Calculated properties

Crystal & Symmetry & System & Method & E$_{vac}$ − E$_{F}$ [eV] \\
\hline
ClY & No. 166 & two-dimensional structure, 2L & r2SCAN+D3(BJ) & 4.65 \\
ScNbSi2 & Pmn21 & (100) surface, 7.4 Å film & DFT (PBE) & 3.84 \\
Te$_{2}$Zr & No. 164 & two-dimensional structure, 1 monolayer & DFT-LDA & 5.13 \\
KNi$_{2}$Se$_{2}$ & No. 139 & (100) surface plane, film thickness 3.9 Å & WC & 4.36 \\